DFT (LDA) predicts that SbP3 (R32) (on the lattice of AsP3) has a near-Fermi-level density of states (DOS, window half-width ≈ 0.2 eV) of 0.426 states/eV per atom and an average electron speed at the Fermi level of 4.627 10⁵ m/s.

DFT-r2SCAN predicts that YAuOSe (P4/nmm) has a CBM effective mass of 0.21 m0.